First-principles data

* orthorhombic MoW5Nb (Fmm2, no. 42), ε_biax = +2% in the (010) plane: HSE03 calculated bandgap energy 0.00 eV
* cubic MnRbC3N3 (Fm-3m, no. 225): GGA-PBEsol calculated density 2.956 g/cm³, average nearest-neighbor distance 1.571 Å, lattice constant a 9.938 Å, ⟨d⟩ from the Rb site to its 24 NNs 3.563 Å